DFT results

| Crystal | Space group | System | Theory | Remark | Lowest optical phonon at the zone centre (negative if imaginary) [cm⁻¹] |
|---|---|---|---|---|---|
| trigonal ordered MoS0.5Se1.5 | P3m1 | +3% biaxial strain in the (0001) plane, other dimensions held | GFN1-xTB (tight binding) | doubtful: it relaxed to a cell whose proportions differ from the given one's by over 8% | 11.92 |